With rev-vdW-DF2, we obtain for Al(acac) adsorbed on Al/Rh-terminated RhAl(110) (acac: acetylacetonate) a d(Al_ads–Rh_surf), shortest of 2.44 Å, a shortest bond from adsorbate Al to surface Al of 2.91 Å, a maximum C-C bond length within the adsorbate of 1.49 Å, a largest Al-O bond length inside the adsorbate of 1.84 Å and a d(C–O) in the adsorbate of 1.30 Å.
Calculations on the gas-phase ion-pair formation e⁻ + WF2Cl2 → WF2Cl⁺ + Cl⁻ + e⁻ with PBE0-D3(BJ)//ωB97X-D3(BJ) (remark: not checked against measurements; a ground state's spin is unsure) yield a thermodynamic energy threshold E_thr at 0 K of 8.59 eV.
Calculations on decomposition of adsorbed CHCHC(O)CHCCHC to adsorbed CCHCCHCO and adsorbed C2H2 on the Ni(111) surface with RPBE//rev-vdW-DF2 (remark: not checked against measurements) yield a surface reaction energy ΔE, each adsorbate in its own cell of -0.41 eV.
With r²SCAN-D4//ωB97X-D3(BJ), we obtain for gaseous TiHCl (name: chlorohydridotitanium) (remark: not checked against measurements; a ground state's spin is unsure) an electron affinity E(optimized neutral) − E(optimized anion) of 1.09 eV and a vertical detachment energy of the anion of 1.30 eV.
With RPBE//rev-vdW-DF2, we obtain for CHCHCH adsorbed on the Si-terminated NiSi2(111) surface (remark: the same calculation in rev-vdW-DF2 missed its lab check) an E_form using CH4 gas and H2 gas as references of 4.20 eV.
With ωB97X-D3(BJ), we obtain for gaseous GeF2Cl2⁺ (doublet, cation of: dichlorodifluorogermane) a net Hirshfeld charge on the Ge atom of 0.75 e, a partial charge per F atom (Hirshfeld) of -0.12 e, a partial charge per Cl atom (Hirshfeld) of 0.25 e, a Hirshfeld Nα − Nβ for the Ge atom of 0.01, a spin population (Hirshfeld) of each fluorine atom of 0.00 and a spin population (Hirshfeld) of each chlorine atom of 0.50.
With scalar-relativistic ωB97M-V, we obtain for an isolated pair of neutral N and Fe atoms (lowest electronic state found, spin-unrestricted) (remark: unlike r2SCAN's) a number of spin-up minus spin-down electrons with the atoms 0.35 Å apart of 1, a number of spin-up minus spin-down electrons with the atoms 0.4 Å apart of 1 and a number of spin-up minus spin-down electrons with the atoms 0.5 Å apart of 1.
With ωB97M-V//r²SCAN+rVV10, we obtain for the etch step (*Si)3SiF + HF(g) + NH3(g) → (*Si)2SiF2 + *SiH + NH3(g) (HF breaking the Si-Si back bond, with NH3 as the proton's relay) on Si(111), with one H on each top Si atom (1.15 nm² cell) (remark: r2SCAN+rVV10 missed its lab check on barriers; a higher saddle may lie on the way; the saddle covers only a later part of the step; the saddle covers only part of the step) an Ea,rev (from the adsorbed products) of 1.64 eV.
Calculations on an isolated Mn adatom on clean, distorted cubic TaN(100) (unreacted with the surface) with r²SCAN+rVV10 (remark: this method missed its lab check; rests on an intact structure that is metastable against reacting with the surface; the slab's magnetism may be an artefact; a soft, vacancy-free slab, unlike the real crystal) yield a −E_ads, relative to the free atom (positive for stable adsorption) of 2.12 eV.
With HSE06 (relaxed in HSE06), we obtain for a single O2 molecule in an interstitial position in amorphous 1:2 In-Ga oxide (at a site beside a void where it rests at charge 0 as a triplet O2 molecule, with O bonded to Ga at 2.26 Å, and O bonded to no metal, Fermi level at the conduction band minimum, against O2 gas) (remark: a learned potential made the glass; not checked against measurements, and a related check on crystals missed; without dispersion; one site in one model) a charged-state formation energy (q = 0) of 1.83 eV, a charged-state formation energy (q = -1) of 0.54 eV and a charged-state formation energy (q = -2) of 0.06 eV.
Calculations on the reaction Al(CH3CH(CH2)CH3)2(acac)* → Al(CH3CH(CH2)CH3)(acac)* + CH3CH(CH2)CH3* on Al/Ni-terminated NiAl(110) (acac: acetylacetonate) with optB88-vdW//rev-vdW-DF2 (remark: the same calculation in rev-vdW-DF2 missed its lab check) yield a reaction barrier measured from the adsorbed reactant of 0.65 eV and an ETS − E(gas-phase reactant) of -0.67 eV.
With r2SCAN meta-GGA, we obtain for a free-standing [110] NW (diameter 0.8 nm) of NbAs (niobium arsenide) [I41md] (14 atoms per repeat, as Nb7As7, 300 K, current along the wire) (remark: not checked against measurements; partly reconstructed from the ideal cut; another spin state competes) a ballistic conductance of 2.42 G₀, a ballistic conductance normalised to cross-sectional area of 0.371 ×10¹⁵ S/m², a bulk-normalized ballistic conductance per area of 6.59 and a σ/σ_bulk in the constant relaxation time approximation with τ = τ_bulk of 4.37.